formula, system, theory, remark, result
"free-standing HfO₂ slab (parent phase: polar orthorhombic Pca21, orientation: (011), cation layers: 8)", "P along [001], double-sided H₂O adsorption (2 per face) with 1 H⁺ removed at P+ and re-adsorbed at P−, all per 37 Å² cell", one-shot HSE06 on r2SCAN+rVV10 orbitals and geometries, not checked against measurements; sensitive to the arrangement of H; the k-mesh can miss a band edge, "χ (bulk CBM, P⁺ surface) 1.93 eV; E_vac − E_CBM(bulk) at the negative polar face 0.55 eV"
"slab model of the tetragonal Hf₀.₅Zr₀.₅O₂ (100) surface (P42/nmc, free-standing, 8 cation layers)", "indices based on a 3.6 × 3.6 × 5.2 Å unit cell, alternating Hf/Zr layers, 1 substitution(s) of 2 F for one O per 37 Å² on each side", one-shot HSE06 on r2SCAN+rVV10 orbitals and geometries, not checked against measurements; it may have no barrier to the lower form; only metastable; the k-mesh can miss a band edge, "mean electron affinity χ of the two faces, referenced to the bulk conduction band minimum 3.06 eV"
"slab model of the monoclinic ZrO₂ (011) surface (P21/c, free-standing, 8 cation layers)", "clean slab with optimized in-plane lattice vectors, areas as cleaved", HSE06 on r2SCAN+rVV10 geometries, not checked against measurements; the k-mesh can miss a band edge, "mean electron affinity χ of the two faces, referenced to the bulk conduction band minimum 1.89 eV"
freestanding rutile-type TiO₂ (P42/mnm) nanosheet with (001) faces and a thickness of 10 cation layers, "pristine surfaces, ε_biaxial = -2%", one-shot HSE06 on r2SCAN+rVV10 orbitals and geometries, not checked against measurements; one-shot gaps come out too wide in this compound; the k-mesh can miss a band edge, "bulk-based electron affinity of the surface with the higher vacuum level 2.91 eV; electron affinity (EA) based on the bulk conduction band edge, on the side where the vacuum level is lower 2.90 eV"
"a free-standing (11-20) film of 6 cation layers cut from α (corundum, R-3c) Al2O3", "indexed on a 4.8 × 4.8 × 13.0 Å cell, with 2 NH3 taken up on each face per 36 Å² cell", one-shot HSE06 on r2SCAN+rVV10 orbitals and geometries, not checked against measurements; sensitive to the arrangement of H; the k-mesh can miss a band edge, "mean electron affinity χ of the two faces, referenced to the bulk conduction band minimum -1.81 eV"